Computed values

formula & symmetry & functional & electron band mass [m0] \\
\hline
BaBiF7Zn & P21/c, No. 14 & DFT (r2SCAN) & 2.40 \\
CuTe3ThTl & Cmcm, No. 63 & r2SCAN+rVV10 & 0.91 \\
LaN3Ta & Cm, No. 8 & DFT (r2SCAN) & 0.91 \\
B3LaNiO7 & Cmme, No. 67 & r2SCAN+U & 7.30 \\
ErHoN4Y2 & P2/m, No. 10 & DFT (r2SCAN) & 0.21 \\
F6PdSr & R-3, No. 148 & DFT (r2SCAN) & 4.00 \\
GaMgO4Rh & P4122, No. 91 & DFT (r2SCAN) & 1.20 \\
CoCuMgO4 & Imma, No. 74 & r2SCAN+U & 1.70 \\
GaO12Rb2Si4Tb & C2/c, No. 15 & DFT (r2SCAN) & 0.54 \\
N2OSrW & Pca21, No. 29 & DFT (r2SCAN) & 0.82 \\
AgLi2SbSe4 & I-4, No. 82 & r2SCAN+rVV10 & 0.51 \\
RbNa3WO5 & C2/m & DFT (r2SCAN) & 5.80 \\
BaSnF4 (barium tetrafluorostannate) & R-3m, No. 166 & DFT (r2SCAN) & 0.63 \\
CuFeO8P2 & P21/m, No. 11 & r2SCAN+U & 1.10 \\
Br7KSn3 & C2/m, No. 12 & r2SCAN+rVV10 & 0.42 \\
F6PbTh & P2/c, No. 13 & r2SCAN+rVV10 & 1.60 \\
BiO4Rb2Tl & I-4, No. 82 & DFT (r2SCAN) & 1.50 \\
BaAg2GeTeS3 & P1 & r2SCAN+rVV10 & 0.53 \\
Li4ZnBr6 & Cc & r2SCAN+rVV10 & 0.38 \\
EuH6KMn & F-43m, No. 216 & DFT (r2SCAN) & 1.20 \\
CaSnGe2O6 & C2/c & DFT (r2SCAN) & 1.10 \\
BrCaCrO2 & C2/m, No. 12 & r2SCAN+U & 4.30 \\
Ag2GeF6 (silver hexafluorogermanate) & P21/c, No. 14 & DFT (r2SCAN) & 0.54 \\
C24H18N10O10 & P-1, No. 2 & r2SCAN+rVV10 & 4.70 \\